{"formula": "CuAgHgSnSe4", "sg": "I-4", "xc": "GGA-PBEsol", "shear modulus (Hill average) [GPa]": 16.88, "Young's modulus (Hill average) [GPa]": 46.16, "highest zone-centre vibration of the computed cell [cm⁻¹]": 220.0, "energy of mixing from Cu2HgSnSe4 and Ag2HgSnSe4 in the I-42m structure [meV/atom]": -2.606, "Poisson's ratio (Hill average)": 0.367, "longitudinal speed of sound in a polycrystal [km/s]": 3.514}
{"formula": "ordered W0.625Mo0.375", "sg": "P-4m2, No. 115", "xc": "PET-MAD-S 1.6 (machine-learned potential)", "shear modulus (Hill average) [GPa]": 91.14, "Young's modulus (Hill average) [GPa]": 241.2, "elastic constant C11 [GPa]": 410.4, "elastic constant C12 [GPa]": 132.6, "elastic constant C13 [GPa]": 138.0, "elastic constant C33 [GPa]": 410.9}